Within DD-r²SCAN + one-dimensional multiphonon theory with HSE06 coupling, Se on O's site in monoclinic HfO2 (P21/c) (on the O site with 3 Hf neighbours at a mean 2.08 Å, net spin 0 μB at charge +2 and 1 μB at charge +1) (remark: it has rearranged away from the named sites; a lower electronic state was found; one charge is never the lowest (negative U); the host also self-traps holes; depends on where the coupling is taken; such values missed their lab check badly, and real capture can be far faster) is found to have a direct multiphonon capture cross-section at 300 K (hole capture at charge +1) of 2.6e-19 cm².
Within DD-r²SCAN + one-dimensional multiphonon theory with HSE06 coupling, Fe$_{\mathrm{i}}$ in 4H-silicon carbide (P6$_3$mc, no. 186) (total spin moment of 3 μB in the +1 charge state and 2 μB in the 0 charge state, with a metastable structure in the +1 charge state) (remark: from an extrapolated curve; other routes probably dominate; such values missed their lab check badly, and real capture can be far faster) is found to have a direct multiphonon capture cross-section at 300 K (electron capture at charge +1) of 6.1e-21 cm² and a direct multiphonon capture cross-section at 300 K (hole capture at charge 0) of 2.1e-23 cm².